Calculated properties

formula, symmetry, system, theory, remark, result
rhombohedral GeSi₆C, R3m, +0.8% uniaxial strain along [1-100], PET-OMat-S (machine-learned potential), -, V/N 18 Å³ per atom
hexagonal SrIn₂Ag₃, P6/mmm, -, WC, doubtful: it includes the strain energy of another functional's geometry, ΔEf -0.2 eV per atom